r2SCAN+rVV10 run on bare Mo(110), surface Mo atom (bonded to 10 Mo, and to Cl of the adsorbate; level with the adsorbate-free surface's top heavy atom; one of 6 alike) beside reacted PCl3 (split into P (on Mo) and 3 × Cl (on Mo)), coverage 0.89 per nm² (remark: other products may be lower) finished: shortest Mo–Mo bond = 2.56 Å, d_max(Mo–Mo) = 3.20 Å, substrate–adsorbate bond distance d(Mo–Cl) = 2.48 Å